Computed values

We ran HSE06-D3(BJ)//r2SCAN+rVV10 on the reaction O-SiCl3* + N2H4 → O-SiCl2(NHNH2)* + HCl (co-reactant's ligand exchange; following O-H* + SiCl4 → O-SiCl3* + HCl; the grafted Si is bonded to one O of the surface) on α-cristobalite SiO2(101) slab with 4.9 single Si–OH groups per square nanometer of surface (computational cell spanning 1.63 nm^2) (remark: not checked against measurements) and found that its energy of adsorption of the unreacted species (exothermic taken as negative) is -0.99 eV, its net energy change from isolated reactants to isolated products is 0.04 eV, its energy of the separated products relative to the separated reactants for the best site identified is -0.15 eV, its reaction energy ΔE from non-interacting reactants to adsorbed products, desorption not included is -0.41 eV and its E_des of the gas-phase product is 0.45 eV.